Calculations on the 193Ir Mössbauer spectrum of Ti3Rh2IrGa3 [P-62m] with r2SCAN yield a quadrupole splitting (QS) at the Ir site of 5.19 mm/s, a Vzz at the Ir nucleus of 33.7 ×10²¹ V/m² and a η of the EFG at Ir of 0.00.
Calculations on the lanthanum–aluminum complex (La_Hf–Al_Si) in zircon-type hafnium(IV) silicate with HSE06 (remark: Al_Si–La_Hf can rearrange into a lower defect) yield a transition level ε(0/1−) measured from the VBM of 0.67 eV and a transition level ε(0/1−) measured down from the CBM of 6.57 eV.
With r2SCAN, we obtain for 197Au Mössbauer spectroscopy of ScAuO2 [No. 194] a quadrupole splitting (QS) at the Au site of -2.97 mm/s, a Vzz at the Au nucleus of -28.0 ×10²¹ V/m² and a η of the EFG at Au of 0.00.
With r2SCAN with HSE06 band edges, we obtain for substitutional chlorine on the oxygen site (Cl_O) in dicalcium germanate [No. 62] (position 8d, fractional coordinates 0.16, 0.54, 0.28, growth limit with the lowest E_form for this defect) a defect formation energy E^f for a mid-gap Fermi level of 0.83 eV.
Calculations on Au2CaO4 [No. 88] with r2SCAN yield an Au NQCC (absolute value) of 140 MHz and an Au NQR frequency ν_NQR (highest line) of 79.4 MHz.
With HSE06, we obtain for As on Zn's site in SrZn2As2 [P-3m1] (remark: further charges may be stable) a transition level ε(1+/1−) measured from the VBM of 0.64 eV and a transition level ε(1+/1−) measured down from the CBM of 0.50 eV.
With r2SCAN+SOC, we obtain for PtYAs [No. 194] (remark: The undoped crystal's own electrons and holes change the coefficient by 10 μV/K or more up to 10²¹ per cm³ at 300 K, up to 10²¹ at 600 K and up to 10²¹ at 900 K, and the second set's often at heavier doping and lower temperature too. Those values, of which some even have their sign reversed, hang on the overlap, and on giving electrons and holes the same relaxation time. r2SCAN can close a real gap) a S (undoped, τ ∝ 1/DOS, 300 K) of -9 uV/K and a S (undoped, τ ∝ 1/DOS, 900 K) of -8 uV/K.
Calculations on ScTiAs [P4/nmm] with r2SCAN yield a θCW of 49 K.
Calculations on V2IrSrO8 [No. 164] with r2SCAN yield an Ir NQCC (absolute value) of 284 MHz and an Ir NQR frequency ν_NQR (highest line) of 160 MHz.
Calculations on PbS(100) deposited on TeO2(101) with r2SCAN+rVV10 with HSE06 band edges (remark: this method missed its lab check) yield a conduction band offset (PbS relative to TeO2) of -1.02 eV.
Calculations on substitutional molybdenum on the vanadium site (Mo_V) in VTa9O25 [No. 82] (growth conditions giving the lowest defect formation energy) with r2SCAN with HSE06 band edges (remark: further charges may be stable) yield a defect formation energy at the valence band maximum (q = +1) of -3.17 eV.
Calculations on CuAlSe2(101) deposited on ZnGeP2(101), lattice match 2 with r2SCAN+rVV10 with dielectric-dependent hybrid r2SCAN band edges (remark: this method missed its lab check) yield a conduction band offset (CuAlSe2 relative to ZnGeP2) of 0.15 eV.